First-principles data

Crystal  Symmetry  System  Method  Remark  Lowest frequency of resonant phonon scattering, identified from phase shifts, sharp or broad [THz]
corundum (aluminium oxide)  -  Li interstitial defect (Li_i), charge state +1  PBEsol (partly with r2SCAN force constants) + T-matrix  not checked against measurements; the defect's scattering is probably a little low; a charged defect's resonance can depend on the cell's size  11
diamond cubic elemental silicon  -  substitutional Mn atom (MnSi), uncharged, 3 unpaired e⁻  PBEsol (partly with r2SCAN force constants) + T-matrix  not checked against measurements; leaves out scattering by the defect's spin or reorientation; rough, as its electronic state depends on the k-points; rough, as an atom is too loosely held to be harmonic  0.86
rutile tin(IV) oxide  P42/mnm  vacant O lattice site, charge state +2  PBEsol (partly with r2SCAN force constants) + T-matrix  not checked against measurements; the defect's scattering is probably a little low; a charged defect's resonance can depend on the cell's size; a lower structure may have been missed; this charge state may not be the stable one  3.2
BN  F-43m  Si on N's site, charge -1  r2SCAN + T-matrix  not checked against measurements; the defect's scattering is probably a little low; a charged defect's resonance can depend on the cell's size  13